Computed values

| Crystal | Space group | Functional | Remark | Top optical phonon [cm⁻¹] |
|---|---|---|---|---|
| Li2Pb5 | P4/mbm | PET-OMAD-S (machine-learned potential) | without LO-TO splitting | 245 |